First-principles data

At the DFT-r2SCAN level, SrAu₂Zn (Pnma, #62) shows a Sr 4d contribution to N(EF) in states per eV per Sr atom of 0.55, an Au 5d contribution to N(EF) in states per eV per Au atom of 0.051 and a Zn 3d contribution to N(EF) in states per eV per Zn atom of 0.007.

At the r²SCAN+rVV10 level, Y₃Se₄ (I4/mmm, #139) shows an Y 4d contribution to N(EF) in states per eV per Y atom of 0.49 and a Se 4p contribution to N(EF) in states per eV per Se atom of 0.047.

According to r²SCAN+rVV10, Ba4TeAt4 (C2/m) has a Ba 5d contribution to N(EF) in states per eV per Ba atom of 0.94, a Te 5s contribution to N(EF) in states per eV per Te atom of 0.006, a Te 5p contribution to N(EF) in states per eV per Te atom of 0.032 and an At 6p contribution to N(EF) in states per eV per At atom of 0.044.

At the DFT-r2SCAN level, BaAlV₂O₈ (P3̄m1, #164) shows a Ba 5d contribution to N(EF) in states per eV per Ba atom of 0.026, an Al 3p contribution to N(EF) in states per eV per Al atom of 0.003, a V 3d contribution to N(EF) in states per eV per V atom of 0.019 and an O 2p contribution to N(EF) in states per eV per O atom of 0.60.